DFT results

RPBE predicts that diffusion of the substitutional Mg–V_Ru complex along the [1-10]-axis Σ3 (111) symmetric tilt grain boundary of RuAl (CsCl type) (remark: not checked against measurements) has a segregation energy referenced to the identical defect in bulk RuAl (negative values favor segregation) of -1.17 eV. RPBE gives diffusion of the Ru self-interstitial along the coincidence interface of RuAl(110) with N-terminated TiN(111) (13:21 supercell match, relative rotation 11.3°, with the strain (1.7% and -1.2%) applied to TiN) (remark: the same calculation in r2SCAN missed its lab check; an idealized interface; metastable, as the host can rebuild around the defect) a segregation energy referenced to the identical defect in bulk RuAl (negative values favor segregation) of -1.45 eV.